monoclinic Ag3ScAs2O7N in Cm, small pair separation
functional: MACE-MPA-0 (machine-learned potential)
pair interaction energy E_int (negative values indicate attraction): -0.467 eV

tetragonal AlPd14V in P4/mmm, neutral palladium vacancy (site 2 of 5), 32-atom cell, μ_i = μ_i(pure element)
functional: MS-PBEl
remark: doubtful: it includes the strain energy of another functional's geometry
ΔE_f: 1.37 eV